- Cs₂MnI₆ [#225]: HSE06 (remark: doubtful: the cell isn't fully relaxed) volume 43.5 Å³/atom
- YScN₂ [#10], neutral nitrogen vacancy (site 2 of 4), supercell size: 24 atoms: HSE06 calculated widest gap near the Fermi level 0.575 eV, calculated gap between filled and empty levels 0.000 eV